DFT results

At the r²SCAN level, NaCr₂F₆ (C2/c, No. 15) shows a calculated E_g^dir of 0.42 eV.
According to r²SCAN+rVV10, AgMnCl3 (R3c) has a maximum on-site magnetic moment of 4.39 μ_B, a saturation magnetization of 0.00 T and an energy by which FM order is favored over the best competing order of -54 meV per magnetic atom.
According to r²SCAN, Fe₃Cl₈ (P1, No. 1) has an average volume per atom of 24.5 Å³/atom.
According to r²SCAN, ScNi₄In (F4̄3m, No. 216) has a ρ of 8.21 g/cm^3, a decomposition energy ΔE_d (compound minus competing phases) of -59 meV atom⁻¹, an E_coh of 4.57 eV atom⁻¹ and a density of states at the Fermi level of 0.74 per eV per atom.
At the r²SCAN level, LaNiBi2 (P4/nmm) shows a ρ of 9.70 g/cm^3, a decomposition energy ΔE_d (compound minus competing phases) of 33 meV atom⁻¹, an E_coh of 3.91 eV atom⁻¹ and a density of states at the Fermi level of 0.73 per eV per atom.
At the r²SCAN level, HgPd₄Te₃ (Imm2, No. 44) shows a ΔH_f of -0.33 eV atom⁻¹.
At the r²SCAN level, FeNiP (Pnma, No. 62) shows a maximum on-site magnetic moment of 2.41 μ_B, a saturation magnetization of 0.00 T, an absolute DOS spin polarization at E_F of 0.0 % and an energy by which FM order is favored over the best competing order of -130 meV per magnetic atom.
According to r²SCAN, PbFCl-type EuBrF (P4/nmm) has an average volume per atom of 21.5 Å³/atom.